m-HfO₂, Si atom occupying a Hf lattice site (Si_Hf), defect charge of -2 by r2SCAN => minimum silicon–oxygen separation r_min 1.76 Å, Si–O stretching force constant for the nearest O atom 8.3 eV/Å², distance between Si and its 2nd closest neighboring O atom 1.77 Å, bond-stretching force constant between silicon and its 2nd closest oxygen atom 7.6 eV/Å², d(Si–O) for the 3rd nearest O atom 1.83 Å, k_stretch(Si–O) for the 3rd nearest O 4.5 eV/Å²
HfSiO₄ (amorphous), reaction Hf-O + H2O → Hf-OH + H-O of one molecule with one Hf-O bond, r(Hf–O) = 2.01 Å, θ(Hf–O–Si) = 103°, one bond selected for low ETS, attacked Hf CN = 6 (O), leaving O CN = 1 (Si) + 1 (Hf) by rev-vdW-DF2 on r2SCAN+rVV10 geometries (remark: the same calculation in r2SCAN+rVV10 missed its lab check on reaction energies; a learned potential made the glass; other bonds change too; the search is unsure in glasses with a metal; the attacked bond doesn't fully break) => reaction energy relative to the gas-phase molecule and the pristine glass (negative = exothermic) -1.30 eV
m-ZrO₂(1̄11), initially bare, θ(HF) = 5.3 nm⁻², 1.33 nm² slab cell by r2SCAN+rVV10 (remark: a rebuilt layer, which a real surface needn't reach; from a provisional projection) => baseline mean ICOHP per surviving Zr–O back bond, prior to modification, surface Zr that goes on to bond 1 added F -4.07 eV, ⟨ICOHP⟩ of intact Zr–O backbonds, after modification, surface Zr with 1 added F -4.16 eV
wurtzite ZnO (space group #186), Li atom occupying a Zn lattice site (Li_Zn), defects of charge -1, no scattering by free electrons or holes, mean over crystal directions by HSE06 (partly with r2SCAN force constants) + T-matrix and Boltzmann transport (remark: the same calculation in r2SCAN missed its lab check on dopants that give free carriers; the defect's scattering is probably a little low) => defect concentration nd that lowers κL by 10% at room temperature 4.6e+19 cm⁻³, defect concentration nd that lowers κL by 50% at room temperature 6.2e+20 cm⁻³